Calculated properties

1. aqueous-phase attack of the HF2⁻ ion that cleaves the Si–N bond of Si(OH)3-NH2 (a cluster representing silicon nitride), 3 further explicit waters, etchant at 1 mol/L, associative path: PBE0-D3(BJ)/SMD//B3LYP-D4 (remark: this method missed its lab check) free energy of the pre-reaction complex with respect to the isolated reactants at 25 °C 1.8 kJ/mol, activation free energy from the separated reactants to the first transition state (Si–F bond formation) at 25 °C 31.4 kJ/mol, free energy of the adduct intermediate relative to the isolated reactants at 25 °C -30.8 kJ/mol, free energy of the second transition state (Si–N bond breaking) relative to the isolated reactants at 25 °C -16.5 kJ/mol, Gibbs energy ΔG of the post-reactive complex relative to the reactants at infinite separation (25 °C) -47.2 kJ/mol
2. Cl⁻-induced Ga–O bond scission in the Ga2O3 model cluster Ga(OH)2(H2O)-OGa(OH)2(H2O) in water, 3 further explicit waters, etchant at 1 mol/L, a path on which the metal first binds the new group: r2SCAN-D4/SMD//B3LYP-D4 (remark: this method missed its lab check; includes the metal's uptake of water; the metal may hold too few waters; forms with a further bridge, which can be much lower, were left out) free energy of the pre-reaction complex with respect to the isolated reactants at 25 °C -18.0 kJ/mol, Gibbs free energy of the first transition state (Ga-Cl bond formation and H transfer) relative to the separated reactants at 25 °C -10.2 kJ/mol, ΔG(INT) relative to isolated reactants (bond unbroken, new metal-bound group other than H₂O, T = 25 °C) -21.5 kJ/mol, free energy of the second transition state (Ga–O bond breaking) relative to the isolated reactants at 25 °C 1.9 kJ/mol, Gibbs energy ΔG of the post-reactive complex relative to the reactants at infinite separation (25 °C) -9.5 kJ/mol
3. the aqueous cleavage of the Ge-N bond of Ge(OH)3-NH2 (a cluster model of the oxidised surface of a nitride of Ge) by H3PO4, 3 further explicit waters, etchant at 1 mol/L, associative path: r2SCAN-D4/SMD//B3LYP-D4 (remark: this method missed its lab check) free energy of the pre-reaction complex with respect to the isolated reactants at 25 °C -14.7 kJ/mol, activation free energy from the separated reactants to the first transition state (Ge–O bond formation) at 25 °C -8.9 kJ/mol, free energy of the adduct intermediate relative to the isolated reactants at 25 °C -51.0 kJ/mol, free energy of the second transition state (Ge–N bond breaking) relative to the isolated reactants at 25 °C -5.3 kJ/mol, Gibbs energy ΔG of the post-reactive complex relative to the reactants at infinite separation (25 °C) -54.4 kJ/mol
4. the aqueous cleavage of the Si-Si bond of Si(SiH3)2(OH)-SiH3 (a cluster model of silicon) by HF, 3 further explicit waters, etchant at 1 mol/L, associative path: DLPNO-CCSD(T)/CBS//B3LYP-D4 plus ωB97M-V/SMD solvation (remark: this method missed its lab check) free energy of the pre-reaction complex with respect to the isolated reactants at 25 °C 21.9 kJ/mol, relative Gibbs free energy of TS1 (Si-F bond forming and 2 H transfers, 25 °C, separated reactants set to zero) 82.7 kJ/mol, free energy of the adduct intermediate relative to the isolated reactants at 25 °C 83.1 kJ/mol, ΔG‡ of TS2 for Si–Si scission with 2 H transfers at 25 °C, measured from the separated reactants 105.8 kJ/mol, Gibbs energy ΔG of the post-reactive complex relative to the reactants at infinite separation (25 °C) -78.4 kJ/mol